Calculated properties

LaGa2Cu3O6 (lanthanum gallium copper oxide) in C2/m, monoclinic
functional: r²SCANh
remark: doubtful: it includes the strain energy of another functional's geometry
energy of mixing from LaCuO2 and GaCuO2 in the R-3m structure: 100.6 meV/atom

La2GaCu3O6 (lanthanum gallium copper oxide) in C2/m, monoclinic
functional: HSE
remark: doubtful: the cell and its end members may not have kept one structure
energy of mixing from LaCuO2 and GaCuO2 in the R-3m structure: 99.82 meV/atom